Relaxed structures from a DFT study of interstitial O near the interface of SiO2 on Si0.5Ge0.5(001) strained to Si

They can include metastable forms and reference structures, such as a clean host or a free molecule. Learned potentials proposed many of the starting structures, and made any amorphous part.

A periodic cell (Ge44H6O70Si89, charge -1, net moment 1 μB), relaxed in HSE06:
209
Lattice="10.8886 0 0 0 10.8886 0 0.5626 0.159 30.5215" pbc="T T T"
O 2.874 8.156 0.149
O 8.376 2.672 0.282
Si 4.412 4.155 0.641
Si 1.703 7.085 0.604
Si 3.941 9.318 0.64
Si 1.321 1.235 0.713
Si 7.286 1.543 0.786
Si 7.518 7.348 0.782
Si 9.152 9.106 0.756
Si 9.44 3.785 0.872
Si 2.815 5.399 1.877
Si 8.312 5.496 2.025
Ge 0.147 8.231 1.976
Ge 5.631 8.227 1.951
Si 2.804 10.865 2.011
Ge 5.719 2.796 2.063
Si 8.288 10.818 2.126
Ge 0.118 2.633 2.184
Ge 4.217 6.764 3.315
Ge 4.216 1.379 3.362
Si 1.55 4.084 3.398
Ge 9.723 6.791 3.441
Si 1.496 9.548 3.446
Si 7.021 4.156 3.488
Si 6.89 9.55 3.49
Ge 9.632 1.26 3.564
Si 2.885 8.171 4.746
Si 2.896 2.762 4.791
Ge 5.561 5.433 4.843
Si 8.315 8.191 4.799
Si 8.328 2.759 4.855
Ge 0.188 5.393 4.854
Ge 0.153 10.808 4.941
Ge 5.538 10.894 4.871
Ge 1.559 1.386 6.231
Ge 6.974 1.387 6.249
Si 4.2 4.075 6.24
Si 9.673 4.062 6.249
Ge 1.584 6.813 6.22
Ge 6.985 6.822 6.228
Si 4.163 9.503 6.216
Si 9.62 9.479 6.277
Si 2.884 5.416 7.642
Si 8.315 5.397 7.611
Ge 0.158 8.161 7.642
Ge 5.585 8.211 7.633
Si 2.848 10.842 7.62
Si 8.302 10.858 7.644
Ge 0.167 2.752 7.665
Ge 5.594 2.765 7.655
Ge 4.19 1.342 9.005
Si 7.004 4.084 9.049
Ge 9.659 6.751 9.027
Si 1.525 9.52 9.042
Ge 9.653 1.344 9.056
Si 1.55 4.098 9.054
Ge 4.225 6.794 9.059
Si 6.963 9.54 9.05
Si 2.885 2.737 10.409
Si 8.307 8.149 10.384
Si 2.867 8.194 10.44
Ge 5.569 10.885 10.441
Si 8.325 2.748 10.458
Ge 5.636 5.409 10.467
Ge 11.049 5.404 10.475
Ge 11.04 10.839 10.467
Ge 1.577 1.36 11.837
Si 4.22 4.055 11.814
Si 4.192 9.542 11.834
Si 9.599 9.472 11.787
Ge 6.936 1.397 11.862
Si 9.676 4.057 11.873
Ge 1.543 6.822 11.88
Ge 7.038 6.796 11.885
Si 8.215 10.761 13.147
Si 2.917 5.381 13.208
Ge 5.591 8.218 13.206
Ge 10.982 8.215 13.247
Ge 11.063 2.706 13.25
Ge 5.565 2.795 13.32
Si 8.388 5.402 13.303
Si 2.906 10.878 13.271
Ge 9.608 1.186 14.464
Si 1.622 4.036 14.603
Ge 4.252 6.797 14.604
Si 1.48 9.574 14.607
Si 7.003 4.128 14.706
Si 6.936 9.496 14.684
Ge 4.25 1.322 14.76
Ge 9.712 6.794 14.755
Si 8.305 2.565 15.862
Si 2.77 8.136 15.868
Ge 0.34 5.4 16.025
Si 10.996 10.895 15.979
Si 3.078 2.901 16.091
Ge 5.82 5.701 16.108
Si 8.311 8.204 16.086
Ge 5.622 10.808 16.211
O 0.842 1.207 16.725
Si 9.946 3.669 17.014
Si 4.268 4.48 17.28
Si 3.912 9.503 17.336
Si 9.54 9.698 17.348
Si 7.375 1.079 17.434
O 2.492 2.551 17.59
Ge 6.945 7.161 17.773
Si 0.845 2.486 17.921
O 3.131 5.481 17.921
O 8.468 10.831 17.916
H 2.986 10.483 17.971
H 9.265 4.376 18.105
Si 1.507 5.438 18.135
O 5.119 3.789 18.482
O 10.18 8.815 18.587
O 6.944 1.924 18.767
O 1.042 4.067 18.83
O 1.11 6.816 18.915
Si 5.301 8.514 18.89
O 0.368 1.512 19.157
Si 6.358 3.305 19.369
O 7.519 4.429 19.515
O 9.533 6.39 19.544
Si 10.671 7.541 19.472
Si 7.966 5.987 19.677
O 5.86 9.831 19.727
O 4.771 7.485 20.066
Si 10.88 1.306 20.682
O 5.77 3.048 20.839
O 11.046 8.124 20.935
O 9.274 1.173 20.985
Si 5.587 10.388 21.225
O 0.639 10.777 21.179
O 4.586 0.757 21.317
O 7.676 6.344 21.252
O 0.539 2.555 21.517
O 3.187 2.942 21.54
Si 4.651 2.32 21.729
Si 4.549 7.648 21.662
Si 10.898 9.447 21.84
O 6.993 10.868 21.838
O 1.546 4.943 22.031
O 3.025 7.233 21.998
Si 8.552 0.23 22.085
O 4.891 9.183 22.063
O 9.312 9.69 22.091
Si 1.754 3.326 22.203
O 5.502 6.694 22.544
Si 6.997 6.117 22.697
Si 2.314 6.079 22.873
O 6.963 4.554 23.141
O 5.18 2.532 23.252
O 0.741 9.203 23.257
O 8.715 0.909 23.539
O 1.663 2.834 23.738
O 3.469 5.274 23.669
O 7.73 6.947 23.885
O 1.355 6.754 23.975
Si 6.185 3.487 24.083
H 2.133 3.306 24.426
Si 0.659 8.127 24.447
O 10.025 7.791 24.793
O 7.199 2.546 24.915
Si 8.099 1.207 24.985
O 5.339 4.333 25.177
Si 3.946 5.132 25.186
Si 8.596 7.23 25.216
O 7.208 10.816 25.466
O 1.369 8.719 25.756
O 2.77 4.253 25.883
O 4.106 6.583 25.854
O 9.342 1.481 25.986
O 8.761 5.832 26.033
O 7.945 8.362 26.186
O 5.441 8.862 26.258
Si 6.895 9.566 26.449
H 2.87 10.642 26.419
O 0.788 2.692 26.706
Si 4.558 7.681 26.945
Si 2.157 9.471 26.941
Si 10.169 2.244 27.135
Si 2.062 3.569 27.158
O 9.377 3.621 27.492
Si 9.001 5.202 27.5
O 3.239 8.401 27.549
O 3.166 2.624 27.858
O 5.33 4.177 27.939
O 6.939 10.18 27.955
O 5.42 6.862 28.058
O 1.101 9.966 28.066
O 1.654 4.756 28.158
O 10.222 6.033 28.199
O 10.332 1.172 28.348
O 5.425 1.475 28.277
O 7.632 5.388 28.335
Si 4.613 2.845 28.536
Si 6.051 5.475 28.614
Si 6.183 0.244 29.02
Si 0.6 5.539 29.088
Si 11.018 10.775 29.071
O 9.926 9.749 29.699
O 1.421 6.731 29.805
O 5.111 10.234 29.838
H 7.792 7.263 29.875
O 7.264 0.92 30.002
O 4.45 3.157 30.116
O 10.9 4.5 30.158
O 5.791 5.394 30.217
H 2.5 2.279 30.252
O 0.943 0.369 30.374

A periodic cell (Ge44H6O70Si89, charge -2), relaxed in HSE06:
209
Lattice="10.8886 0 0 0 10.8886 0 0.5626 0.159 30.5215" pbc="T T T"
O 2.878 8.155 0.147
O 8.379 2.674 0.279
Si 1.707 7.085 0.608
Si 3.94 9.319 0.65
Si 1.33 1.237 0.719
Si 4.419 4.151 0.651
Si 7.29 1.548 0.794
Si 7.525 7.352 0.781
Si 9.157 9.111 0.758
Si 9.444 3.789 0.867
Si 2.823 5.4 1.879
Si 8.321 5.499 2.023
Ge 0.153 8.232 1.977
Ge 5.639 8.23 1.95
Si 2.808 10.865 2.019
Ge 5.725 2.796 2.073
Si 8.296 10.821 2.128
Ge 0.126 2.642 2.179
Ge 4.229 6.763 3.315
Ge 4.225 1.373 3.37
Si 1.56 4.084 3.401
Ge 9.733 6.789 3.442
Si 1.505 9.544 3.448
Si 7.033 4.158 3.488
Si 6.901 9.55 3.492
Ge 9.646 1.263 3.562
Si 2.899 8.17 4.746
Si 2.904 2.757 4.792
Ge 5.575 5.433 4.844
Si 8.327 8.19 4.799
Si 8.342 2.76 4.853
Ge 0.202 5.396 4.858
Ge 0.168 10.809 4.938
Ge 5.553 10.892 4.878
Ge 1.576 1.376 6.237
Si 4.213 4.07 6.234
Si 9.688 4.059 6.248
Ge 1.602 6.814 6.222
Ge 7.001 6.819 6.228
Si 4.18 9.497 6.219
Ge 6.991 1.389 6.25
Si 9.637 9.479 6.272
Si 2.903 5.41 7.638
Si 8.332 5.394 7.61
Ge 0.178 8.168 7.642
Ge 5.601 8.204 7.636
Si 2.871 10.836 7.628
Si 8.325 10.859 7.639
Ge 0.18 2.743 7.662
Ge 5.605 2.764 7.654
Ge 4.216 1.334 9.014
Si 1.572 4.083 9.041
Si 7.014 4.084 9.046
Ge 9.682 6.75 9.017
Si 6.99 9.537 9.039
Ge 9.67 1.34 9.064
Ge 4.245 6.78 9.06
Si 1.551 9.513 9.052
Si 2.907 2.735 10.411
Ge 11.071 5.39 10.45
Si 8.329 8.147 10.375
Si 2.892 8.173 10.445
Ge 5.606 10.871 10.439
Si 8.325 2.743 10.455
Ge 5.658 5.405 10.479
Ge 11.075 10.849 10.473
Si 4.245 4.043 11.826
Si 9.677 4.069 11.846
Si 4.235 9.523 11.824
Si 9.637 9.461 11.771
Ge 1.617 1.362 11.856
Ge 6.954 1.389 11.879
Ge 1.576 6.768 11.87
Ge 7.058 6.81 11.888
Si 8.267 10.758 13.14
Ge 11.084 2.756 13.217
Si 2.97 5.374 13.239
Ge 5.608 8.199 13.233
Ge 11.028 8.185 13.201
Ge 5.56 2.767 13.345
Si 8.405 5.413 13.3
Si 2.961 10.851 13.257
Ge 9.679 1.199 14.432
Si 1.61 9.442 14.541
Si 1.66 4.019 14.621
Si 7.002 4.138 14.681
Ge 9.739 6.822 14.737
Ge 4.225 6.85 14.652
Si 6.977 9.517 14.669
Ge 4.22 1.333 14.807
Si 8.309 2.542 15.795
Si 0.368 10.943 15.793
O 1.452 1.233 16.034
Ge 0.383 5.437 16.002
Si 2.583 7.929 16.008
Ge 5.706 5.592 16.116
Si 8.391 8.276 16.077
Si 2.617 2.513 16.192
Ge 5.638 10.796 16.205
Si 9.872 3.752 16.914
Si 4.09 4.24 17.235
Si 3.88 9.442 17.222
Si 9.691 9.844 17.301
Si 7.396 1.101 17.396
Ge 6.921 7.168 17.696
O 2.127 2.631 17.816
H 9.108 4.536 17.904
H 3.024 10.461 17.909
O 8.571 10.928 17.859
O 3.092 5.37 17.966
Si 1.498 5.619 18.121
Si 0.627 2.975 18.328
O 5.055 3.697 18.462
O 10.214 8.963 18.603
O 6.994 1.952 18.742
Si 5.28 8.54 18.82
O 1.139 7.006 18.89
O 0.885 4.418 19.089
O 10.993 1.731 19.24
Si 6.339 3.312 19.325
Si 10.657 7.645 19.439
O 7.471 4.474 19.481
O 9.52 6.486 19.465
Si 7.951 6.037 19.61
O 5.835 9.843 19.712
O 4.769 7.492 20.009
Si 10.75 1.359 20.769
O 5.775 3.043 20.815
O 10.993 8.147 20.947
O 9.162 1.228 21.103
O 0.532 10.809 21.134
O 7.71 6.356 21.22
Si 5.525 10.384 21.201
O 4.545 0.773 21.305
O 3.169 2.966 21.528
O 0.51 2.543 21.625
Si 4.528 7.639 21.594
Si 4.642 2.338 21.699
Si 10.831 9.473 21.828
O 3.012 7.186 21.933
O 6.908 10.844 21.895
O 4.802 9.181 22.022
Si 8.461 0.211 22.145
O 1.501 4.918 22.123
O 9.245 9.689 22.096
Si 1.76 3.309 22.261
O 5.507 6.715 22.489
Si 7.004 6.139 22.648
Si 2.303 6.092 22.874
O 6.958 4.58 23.119
O 5.166 2.564 23.229
O 0.698 9.267 23.242
O 8.669 0.843 23.612
O 3.468 5.31 23.68
O 1.751 2.774 23.783
O 7.726 6.964 23.858
O 1.368 6.824 23.962
Si 6.175 3.516 24.056
Si 0.646 8.183 24.428
H 2.207 3.267 24.467
O 10.018 7.821 24.784
O 7.184 2.576 24.902
Si 8.051 1.223 25.031
O 5.339 4.356 25.166
Si 3.944 5.147 25.192
Si 8.584 7.257 25.189
O 7.131 10.863 25.533
O 1.356 8.784 25.734
O 2.775 4.252 25.884
O 4.09 6.588 25.879
O 9.3 1.503 26.024
O 8.76 5.867 26.023
O 7.922 8.392 26.154
O 5.413 8.869 26.294
H 2.888 10.662 26.443
Si 6.866 9.576 26.476
O 0.777 2.702 26.712
Si 2.145 9.5 26.94
Si 4.529 7.687 26.972
Si 10.154 2.268 27.152
Si 2.056 3.578 27.16
O 9.375 3.657 27.491
Si 8.996 5.238 27.492
O 3.199 8.404 27.554
O 3.16 2.636 27.865
O 5.33 4.18 27.939
O 6.934 10.159 27.992
O 1.643 4.776 28.142
O 5.386 6.868 28.087
O 1.082 10 28.054
O 10.217 6.062 28.198
O 5.422 1.475 28.274
O 7.62 5.42 28.315
O 10.322 1.203 28.369
Si 4.612 2.848 28.539
Si 6.042 5.481 28.62
Si 6.176 0.248 29.036
Si 0.593 5.553 29.085
Si 11.009 10.796 29.079
O 9.921 9.763 29.699
O 1.421 6.734 29.806
O 5.094 10.248 29.846
H 7.803 7.27 29.872
O 7.258 0.932 30.006
O 4.458 3.156 30.117
O 10.891 4.501 30.138
O 5.804 5.386 30.222
H 2.513 2.27 30.25
O 0.945 0.376 30.377

A periodic cell (Ge44H6O70Si89, charge -2), relaxed in HSE06:
209
Lattice="10.8886 0 0 0 10.8886 0 0.5626 0.159 30.5215" pbc="T T T"
O 2.874 8.16 0.143
O 8.378 2.676 0.277
Si 4.412 4.16 0.642
Si 1.703 7.089 0.603
Si 3.942 9.323 0.64
Si 1.323 1.244 0.712
Si 7.286 1.549 0.786
Si 7.522 7.355 0.783
Si 9.157 9.113 0.758
Si 9.441 3.79 0.872
Si 2.817 5.405 1.878
Si 8.316 5.502 2.026
Ge 0.151 8.236 1.978
Ge 5.633 8.234 1.951
Si 2.805 10.871 2.01
Ge 5.721 2.803 2.064
Si 8.29 10.825 2.126
Ge 0.119 2.639 2.184
Ge 4.22 6.77 3.317
Ge 4.218 1.385 3.365
Si 1.552 4.09 3.401
Ge 9.726 6.796 3.445
Si 1.501 9.555 3.447
Si 7.024 4.163 3.49
Si 6.893 9.557 3.492
Ge 9.634 1.267 3.567
Si 2.89 8.18 4.749
Si 2.899 2.769 4.795
Ge 5.566 5.441 4.848
Si 8.318 8.198 4.803
Si 8.332 2.767 4.859
Ge 0.194 5.402 4.861
Ge 0.159 10.816 4.944
Ge 5.544 10.902 4.876
Ge 1.564 1.394 6.239
Si 4.205 4.083 6.244
Ge 1.591 6.824 6.226
Ge 6.99 6.83 6.235
Si 4.17 9.51 6.222
Ge 6.979 1.395 6.255
Si 9.678 4.069 6.254
Si 9.627 9.485 6.28
Si 2.893 5.428 7.648
Si 8.322 5.405 7.618
Ge 5.591 8.219 7.644
Si 2.855 10.851 7.627
Si 8.311 10.866 7.648
Ge 0.172 2.761 7.674
Ge 5.599 2.775 7.662
Ge 0.163 8.17 7.652
Ge 4.196 1.353 9.014
Ge 9.666 6.758 9.037
Ge 9.661 1.349 9.066
Si 1.556 4.114 9.059
Si 7.011 4.093 9.057
Ge 4.233 6.8 9.073
Si 1.535 9.527 9.051
Si 6.975 9.549 9.057
Si 2.891 2.755 10.415
Si 8.315 8.156 10.397
Ge 5.58 10.893 10.445
Si 8.332 2.755 10.466
Ge 5.649 5.417 10.483
Ge 11.062 5.419 10.488
Si 2.876 8.202 10.454
Ge 11.052 10.847 10.479
Ge 1.594 1.373 11.844
Si 4.224 4.069 11.829
Si 9.618 9.471 11.8
Si 4.21 9.551 11.842
Ge 6.943 1.405 11.871
Si 9.685 4.065 11.88
Ge 1.551 6.835 11.903
Ge 7.043 6.81 11.907
Si 8.226 10.763 13.148
Si 2.948 5.414 13.233
Ge 5.579 8.21 13.232
Ge 11.074 2.715 13.257
Ge 5.569 2.801 13.33
Si 8.404 5.411 13.317
Ge 11.02 8.253 13.282
Si 2.912 10.88 13.273
Ge 9.624 1.183 14.463
Si 1.64 4.05 14.602
Si 7.001 4.142 14.713
Ge 4.178 6.898 14.669
Si 6.947 9.502 14.683
Si 1.58 9.552 14.653
Ge 4.271 1.308 14.768
Ge 9.745 6.798 14.764
Si 8.3 2.555 15.854
Ge 0.352 5.39 16.049
Si 2.528 7.955 16.05
Si 11.031 10.875 15.955
Si 3.082 2.893 16.083
Ge 5.787 5.727 16.085
Si 8.319 8.196 16.081
Ge 5.619 10.774 16.236
O 0.831 1.202 16.724
Si 9.934 3.653 17.001
Si 4.276 4.467 17.275
Si 3.856 9.436 17.256
Si 9.568 9.681 17.331
Si 7.391 1.056 17.426
O 2.483 2.549 17.577
Ge 6.929 7.162 17.759
Si 0.835 2.477 17.915
O 8.5 10.818 17.908
O 3.141 5.422 17.982
H 3.025 10.463 17.956
H 9.256 4.359 18.097
Si 1.511 5.403 18.157
O 5.153 3.749 18.445
O 10.206 8.797 18.58
O 6.984 1.9 18.777
Si 5.264 8.521 18.844
O 1.032 4.031 18.853
O 1.114 6.761 18.977
O 0.375 1.49 19.155
Si 6.38 3.283 19.352
O 7.521 4.421 19.529
O 9.521 6.386 19.543
Si 10.675 7.521 19.471
Si 7.953 5.987 19.657
O 5.833 9.83 19.706
O 4.761 7.487 20.046
Si 10.875 1.294 20.672
O 5.769 3.032 20.821
O 11.028 8.111 20.944
O 9.268 1.165 20.978
O 7.667 6.35 21.241
Si 5.572 10.379 21.2
O 0.629 10.768 21.185
O 4.572 0.749 21.321
O 0.529 2.538 21.523
O 3.183 2.941 21.529
Si 4.541 7.646 21.634
Si 4.647 2.314 21.71
Si 10.884 9.438 21.835
O 6.98 10.859 21.82
O 1.536 4.934 22.027
O 3.017 7.231 21.988
Si 8.538 0.223 22.069
O 4.883 9.177 22.052
O 9.299 9.685 22.098
Si 1.748 3.317 22.189
O 5.487 6.689 22.53
Si 6.985 6.12 22.677
Si 2.305 6.077 22.856
O 6.958 4.557 23.131
O 5.172 2.537 23.239
O 0.728 9.201 23.259
O 8.695 0.909 23.526
O 1.668 2.83 23.73
O 3.459 5.275 23.661
O 7.709 6.947 23.88
O 1.346 6.747 23.965
Si 6.177 3.49 24.066
H 2.147 3.307 24.407
Si 0.648 8.118 24.438
O 10.015 7.779 24.786
O 7.188 2.551 24.908
Si 8.09 1.214 24.971
O 5.333 4.336 25.166
Si 3.943 5.137 25.174
Si 8.581 7.228 25.204
O 7.203 10.823 25.467
O 4.105 6.588 25.845
O 1.353 8.701 25.756
O 2.771 4.26 25.881
O 9.337 1.491 25.97
O 8.748 5.834 26.03
O 7.938 8.365 26.178
O 5.435 8.869 26.258
Si 6.892 9.572 26.445
H 2.857 10.63 26.395
O 0.786 2.697 26.701
Si 4.555 7.684 26.938
Si 2.147 9.464 26.929
Si 10.165 2.247 27.122
Si 2.061 3.575 27.152
O 9.375 3.625 27.484
Si 8.997 5.205 27.496
O 3.233 8.4 27.541
O 3.164 2.63 27.855
O 5.33 4.179 27.933
O 6.938 10.183 27.953
O 5.418 6.864 28.05
O 1.098 9.969 28.056
O 1.65 4.762 28.152
O 10.22 6.036 28.192
O 10.326 1.171 28.331
O 5.421 1.477 28.273
O 7.63 5.389 28.335
Si 4.612 2.849 28.534
Si 6.048 5.478 28.61
Si 6.183 0.248 29.019
Si 0.597 5.543 29.085
Si 11.019 10.78 29.063
O 9.93 9.757 29.698
O 1.419 6.734 29.801
O 5.11 10.237 29.834
H 7.798 7.271 29.874
O 7.263 0.928 29.997
O 4.453 3.162 30.112
O 10.897 4.503 30.151
O 5.786 5.4 30.211
H 2.505 2.292 30.256
O 0.95 0.385 30.356

A periodic cell (Ge44H6O70Si89, charge +1, net moment 1 μB), relaxed in HSE06:
209
Lattice="10.8886 0 0 0 10.8886 0 0.5626 0.159 30.5215" pbc="T T T"
O 2.864 8.16 0.15
O 8.377 2.674 0.272
Si 4.393 4.152 0.623
Si 1.693 7.083 0.576
Si 3.941 9.317 0.619
Si 1.32 1.222 0.693
Si 9.144 9.103 0.733
Si 7.285 1.541 0.756
Si 9.449 3.786 0.842
Si 7.506 7.346 0.761
Si 2.805 5.404 1.872
Ge 5.626 8.226 1.942
Ge 5.715 2.799 2.043
Si 8.312 5.499 2.005
Ge 0.137 8.233 1.96
Si 2.813 10.873 2
Si 8.286 10.82 2.111
Ge 0.123 2.633 2.166
Ge 4.214 1.393 3.349
Ge 4.207 6.772 3.299
Si 1.538 4.09 3.385
Ge 9.713 6.8 3.424
Si 1.491 9.555 3.418
Ge 9.627 1.272 3.541
Si 7.015 4.163 3.46
Si 6.883 9.557 3.472
Si 2.879 8.184 4.743
Si 2.888 2.774 4.79
Si 8.322 2.773 4.846
Ge 0.178 5.405 4.844
Ge 5.558 5.445 4.832
Si 8.308 8.203 4.795
Ge 0.148 10.815 4.927
Ge 5.534 10.908 4.861
Ge 1.545 1.395 6.217
Ge 6.964 1.403 6.232
Si 4.194 4.098 6.227
Si 9.662 4.082 6.236
Ge 1.571 6.825 6.204
Ge 6.974 6.835 6.216
Si 4.156 9.525 6.203
Si 9.61 9.499 6.265
Si 2.873 5.439 7.645
Si 8.307 5.418 7.615
Ge 0.154 8.181 7.639
Ge 5.573 8.23 7.63
Si 2.842 10.863 7.624
Si 8.291 10.884 7.644
Ge 0.154 2.768 7.661
Ge 5.588 2.787 7.652
Ge 4.176 1.377 8.997
Si 1.541 4.11 9.046
Si 6.99 4.11 9.046
Ge 9.651 6.78 9.02
Si 1.515 9.541 9.038
Si 6.947 9.568 9.04
Ge 9.631 1.379 9.053
Ge 4.201 6.832 9.054
Si 2.88 2.767 10.431
Si 8.3 8.187 10.381
Ge 5.545 10.912 10.44
Si 8.303 2.777 10.479
Ge 5.611 5.442 10.46
Ge 11.041 5.421 10.47
Si 2.852 8.227 10.466
Ge 11.032 10.875 10.459
Ge 1.569 1.379 11.841
Si 4.208 4.102 11.831
Si 9.595 9.517 11.777
Ge 6.891 1.429 11.864
Si 9.666 4.093 11.879
Ge 1.536 6.822 11.88
Ge 7.007 6.842 11.853
Si 4.169 9.596 11.856
Si 8.191 10.799 13.135
Ge 10.97 8.226 13.221
Ge 5.584 8.262 13.202
Ge 11.073 2.74 13.259
Ge 5.527 2.827 13.35
Si 2.921 5.423 13.258
Si 8.345 5.453 13.274
Si 2.877 10.925 13.327
Ge 9.586 1.234 14.434
Si 1.628 4.055 14.648
Ge 4.269 6.866 14.627
Si 1.475 9.538 14.613
Si 6.99 4.178 14.689
Ge 9.645 6.857 14.71
Si 6.924 9.544 14.674
Ge 4.181 1.418 14.834
Si 8.343 2.658 15.847
Si 10.895 10.81 15.896
Ge 0.3 5.478 15.959
Si 2.823 8.205 15.97
Ge 5.82 5.723 16.122
Si 8.26 8.243 16.108
Ge 5.643 10.905 16.172
Si 3.019 2.98 16.274
O 0.779 1.186 16.586
Si 9.758 4.018 17.069
Si 7.338 1.21 17.398
Si 4.239 4.614 17.376
Si 1.837 6.615 17.377
Si 4.011 9.621 17.359
Si 9.435 9.769 17.392
H 8.813 4.932 17.721
O 2.351 2.594 17.767
Ge 6.958 7.157 17.817
O 3.056 5.645 17.882
O 8.433 10.979 17.898
Si 0.864 1.989 17.976
H 3.076 10.584 18.008
O 10.64 3.147 18.143
O 6.828 2.075 18.673
O 5.062 4.055 18.662
O 1.096 7.228 18.68
O 9.982 8.962 18.709
Si 5.333 8.543 18.914
O 0.6 0.97 19.184
Si 6.338 3.422 19.422
O 9.631 6.428 19.537
Si 10.657 7.689 19.469
O 7.578 4.46 19.572
Si 8.059 6.015 19.726
O 5.944 9.82 19.756
O 4.708 7.527 20.042
Si 11.026 1.138 20.73
O 5.831 3.043 20.884
O 11.117 8.162 20.94
O 9.417 1.05 20.983
O 0.682 2.565 21.212
O 7.791 6.369 21.297
Si 5.681 10.352 21.27
O 4.69 0.727 21.356
O 0.796 10.75 21.474
O 3.265 2.89 21.56
Si 4.561 7.631 21.659
Si 4.731 2.287 21.778
O 7.104 10.808 21.849
O 1.63 4.921 21.927
O 3.044 7.234 22.044
Si 10.999 9.382 21.994
Si 8.655 0.179 22.132
Si 1.798 3.304 22.106
O 4.975 9.141 22.087
O 9.415 9.644 22.229
O 5.523 6.607 22.437
Si 7.024 6.094 22.702
Si 2.364 6.016 22.86
O 7.017 4.529 23.138
O 5.25 2.499 23.295
O 0.834 9.038 23.38
O 8.775 0.95 23.538
O 1.526 2.801 23.611
O 3.526 5.196 23.628
O 7.646 6.945 23.93
O 1.383 6.58 24.005
Si 6.248 3.478 24.112
H 1.994 3.204 24.346
Si 0.67 7.926 24.529
O 10.016 7.602 24.748
Si 8.142 1.194 24.992
O 7.262 2.547 24.951
O 5.388 4.332 25.186
Si 3.972 5.091 25.165
Si 8.565 7.173 25.237
O 7.243 10.792 25.427
O 2.794 4.199 25.84
O 4.101 6.554 25.823
O 1.294 8.459 25.904
O 9.374 1.424 26.011
O 8.674 5.776 26.063
O 8.007 8.363 26.194
O 5.487 8.818 26.202
H 2.757 10.503 26.253
Si 6.925 9.549 26.419
O 0.8 2.679 26.67
Si 4.596 7.651 26.903
Si 2.141 9.363 26.938
Si 10.199 2.216 27.138
Si 2.072 3.556 27.127
O 9.395 3.582 27.506
Si 8.987 5.154 27.518
O 3.305 8.388 27.547
O 3.154 2.611 27.861
O 5.323 4.157 27.94
O 6.935 10.175 27.924
O 5.47 6.833 28.01
O 1.657 4.758 28.112
O 1.155 9.931 28.096
O 10.212 6.011 28.183
O 5.415 1.463 28.276
O 10.396 1.16 28.361
O 7.645 5.316 28.401
Si 4.601 2.829 28.532
Si 6.056 5.449 28.607
Si 6.187 0.232 28.995
Si 0.605 5.529 29.051
Si 11.051 10.744 29.071
O 9.931 9.731 29.681
O 1.423 6.722 29.78
O 5.126 10.219 29.828
H 7.771 7.264 29.856
O 7.271 0.908 29.982
O 4.432 3.143 30.117
O 10.922 4.493 30.141
H 2.471 2.257 30.206
O 5.753 5.403 30.209
O 0.943 0.317 30.41
